DFT results

Task: estimate the a mean-field microkinetic model on optB88-vdW//rev-vdW-DF2 (worse than guessing on published processes) result for RhAl-on-RhAl(110) atomic layer deposition (thermal, Rh(CH2CHCH2)(CO)2 → AlH3(N(CH3)3), Al/Rh-terminated substrate) (doses: 10 Pa for 2 s then 100 Pa for 10 s, with 5 s purges) (remark: this model missed its lab check; the model has no sink for the precursor's carbon, so any that stays limits growth; the cycles deposit an excess of the co-reactant's metal, off the film's composition, with solid C favoured; the amount may depend on the film's assumed reach; the co-reactant alone keeps depositing its own metal).
Answer: net GPC (Al, 200 °C) 65000 atoms/nm², net GPC (Rh, 200 °C) 5.7 atoms/nm², net GPC (Al, 300 °C) 3.9e+06 atoms/nm², net GPC (Rh, 300 °C) 6.2 atoms/nm², net GPC (Al, 400 °C) 1.1e+07 atoms/nm² and net GPC (Rh, 400 °C) 7.2 atoms/nm²

Q: What does a mean-field microkinetic model on r2SCAN+rVV10//rev-vdW-DF2 (worse than guessing on published processes) give for thermal ALD of Al3Sc on Al/Sc-terminated Al3Sc(111) from Sc(Me-amd)3, then AlCl3, then H2 (doses: 10 Pa for 2 s then 100 Pa for 10 s then 100 Pa for 10 s, with 5 s purges, Me-amd: N,N'-dimethylacetamidinate) (remark: this model missed its lab check; the precursor already loosens a ligand as it lands; the model has no sink for the precursor's carbon, so any that stays limits growth; saturation is unsure, as dense layers rebuild the surface; etching, with solid AlN favoured; that may be false, as this functional puts deposition too far uphill)?
A: The net GPC (Al, 400 °C) is -1.7 atoms/nm² and the net GPC (Sc, 400 °C) is -0.56 atoms/nm².

Q: What does a mean-field microkinetic model on rev-vdW-DF2 (worse than guessing on published processes) give for thermal ALD of TiAl on Al-terminated γ-TiAl(110) from Ti(N(CH3)2)2Cl2, then Al(CH3)3, then H2 (doses: 10 Pa for 2 s then 100 Pa for 10 s then 100 Pa for 10 s, with 5 s purges) (remark: this model missed its lab check; growth from the precursor alone may be false; the model has no sink for the precursor's carbon, so any that stays limits growth; saturation is unsure, as dense layers rebuild the surface; no growth of TiAl, with solid AlN favoured; that may be false, as this functional puts deposition too far uphill; not yet steady)?
A: The net GPC (Al, 400 °C) is 0.40 atoms/nm² and the net GPC (Ti, 400 °C) is 0.00 atoms/nm².